First-principles data

* TlMgUCl6 (P-31c): r2SCAN+U shifted to the HSE06 gap long-wavelength index of refraction 1.77, high-frequency dielectric constant 3.13, index of refraction at 589 nm 1.82, static electronic birefringence 0.020, birefringence at 589 nm 0.024, Abbe number V$_d$ 18